Calculated properties

According to optB88-vdW//rev-vdW-DF2, the reaction CH3OH* → CH3* + OH* on Ru(0001) precovered with 1.3 dmbd per nm² (1.59 nm² cell, dmbd: 2,3-dimethylbutadiene) (remark: the same calculation in rev-vdW-DF2 missed its lab check on clean surfaces' barriers; only an estimate, as no saddle converged; the clean surface's cell may differ in width) has an E_TS(covered) − E_TS(clean), both relative to the gas phase of -0.28 eV.
At the RPBE//rev-vdW-DF2 level, the reaction MoO2F2* + Si* → MoO2F* + SiF* on Mo(110) precovered with 10.7 Si per nm² (1.12 nm² cell) (remark: the surface itself rearranges) shows an E_TS(covered) − E_TS(clean), both relative to the gas phase of 1.86 eV.